DFT results

vacant O site in low-density amorphous InGaZnO₄ (mass density 5.24 g/cm³), structure 8, 168 atoms per cell / HSE06 (relaxed in HSE06) (remark: a learned potential made the glass; not checked against measurements; the RPA puts such levels lower in energy; corrected for the glass's own relaxation) / E_CBM − ε(+2/0), each charge state in its own ground-state site: 0.02 eV